Calculated properties

rhombohedral Ba₃(BO₃)P (R3m, no. 160) by G0W0 from r2SCAN -> calculated difference between the direct and fundamental G0W0 band gaps without excitonic effects 0.18 eV
InTaCl6 (C2/c) by G0W0 from r2SCAN -> calculated difference between the direct and fundamental G0W0 band gaps without excitonic effects 0.08 eV
cubic Rb₃TaS₄ (I4̄3m, no. 217) by G0W0 from r2SCAN -> calculated difference between the direct and fundamental G0W0 band gaps without excitonic effects 0.00 eV
α-quartz SiO2 (P3121) by G0W0 from r2SCAN -> calculated difference between the direct and fundamental G0W0 band gaps without excitonic effects 0.31 eV
vaterite-type YBO₃ (C2/c, no. 15) by G0W0 from r2SCAN -> calculated difference between the direct and fundamental G0W0 band gaps without excitonic effects 0.02 eV
monoclinic LiBeBO₃ (Cc, no. 9) by G0W0 from r2SCAN -> calculated difference between the direct and fundamental G0W0 band gaps without excitonic effects 0.26 eV
elpasolite Cs₂KScCl₆ by G0W0 from r2SCAN -> calculated difference between the direct and fundamental G0W0 band gaps without excitonic effects 0.00 eV
InWO3F3 (R3) by G0W0 from r2SCAN -> calculated difference between the direct and fundamental G0W0 band gaps without excitonic effects 0.28 eV
monoclinic KBe₂AlF₈ (C2/m, no. 12) by G0W0 from r2SCAN -> calculated difference between the direct and fundamental G0W0 band gaps without excitonic effects 0.09 eV
SrBe2(PO4)2 (P-3) by G0W0 from r2SCAN -> calculated difference between the direct and fundamental G0W0 band gaps without excitonic effects 0.33 eV
RbLi3BeO3 (Cmcm) by G0W0 from r2SCAN -> calculated difference between the direct and fundamental G0W0 band gaps without excitonic effects 0.09 eV
LiAlS2 (Pna21) by G0W0 from r2SCAN -> calculated difference between the direct and fundamental G0W0 band gaps without excitonic effects 0.02 eV
ferroelectric KH₂AsO₄ by G0W0 from r2SCAN -> calculated difference between the direct and fundamental G0W0 band gaps without excitonic effects 0.00 eV
rhombohedral SrTh₂O₂N₂ (R3̄m, no. 166) by G0W0 from r2SCAN -> calculated difference between the direct and fundamental G0W0 band gaps without excitonic effects 0.41 eV
orthorhombic Tl₃VO₄ (Imm2, no. 44) by G0W0 from r2SCAN -> calculated difference between the direct and fundamental G0W0 band gaps without excitonic effects 0.19 eV
TlLaSe2 (R-3m) by G0W0 from r2SCAN -> calculated difference between the direct and fundamental G0W0 band gaps without excitonic effects 0.54 eV